Computed values

Task: estimate the PBEsol result for C14 TaCo₂.
Answer: density of states within about 0.4 eV of the Fermi level 1.414 states/eV per atom and largest spin moment on one atom 0.000 μB

Q: What does r2SCAN+SOC give for a neutral Te-site vacancy (V_{Te}) (next to 4 Cd and 2 Mg) in MgCdTe₂ in C2/m (simulation box of 48 atoms)?
A: The density of states within about 0.4 eV of the Fermi level is 0.098 states/eV per atom.